Simulation summary

## clean Mo(110) compared with amorphous SiO2 with an OH density of 4.1 nm⁻², initial uptake of Mo(C6H6)2 after the inhibitor bis(dimethylamino)dimethylsilane (100 Pa; a layer with a one-molecule gap in each cell wherever it stays), precursor at 10 Pa
transition-state theory on optB88-vdW//r²SCAN+rVV10 (no better than guessing on published processes) results
remark: r2SCAN+rVV10 missed its lab check on sticking probabilities; first steps on ideal surfaces, not a film's selectivity; one patch of a glass that a learned potential made; the slab has a lower form; this approach missed its lab check on selectivity; uptake on Mo(110) may be too high; uptake on SiO2 is rough
log10(R_Mo(110)/R_SiO2) for uptake at 150 °C: 14.8
log10(R_Mo(110)/R_SiO2) for uptake at 250 °C: 12.9